DFT results

Hf2Ni2AlSb (hafnium nickel aluminum antimonide) in #122 | HLE17 (remark: doubtful: the gap is so narrow that the bands may be inverted) | mean electron effective mass: 0.40 m_e
intermetallic Sc2AuAl in #123 | HSE06 | formation energy: -0.66 eV/atom
zinc-blende InSb in F-43m, +2% biaxial strain in the (001) plane | PET-OMAD-S+D3(BJ) (machine-learned potential) | mean lattice thermal conductivity at 300 K: 11.87 W/(m K) | lattice thermal conductivity across the c axis at 300 K: 11.96 W/(m K) | lattice thermal conductivity along the c axis at 300 K: 11.69 W/(m K) | mean lattice thermal conductivity at 300 K with a single isotope of each element: 11.94 W/(m K); vs experiment: InSb (F-43m): thermal conductivity = 18 W/(m K) (1e+17 carriers per cm³, 273 K, n-type); unstrained InSb (F-43m): thermal conductivity = 0.18 W/(cm K) (300 K)
CsLiZnTe2 (cesium lithium zinc telluride) in #119 | PET-OMat-S (machine-learned potential) | shear modulus (Hill average): 11.20 GPa | Young's modulus (Hill average): 27.76 GPa | elastic constant C11: 42.84 GPa | elastic constant C12: 5.73 GPa | elastic constant C13: 9.88 GPa | elastic constant C33: 25.61 GPa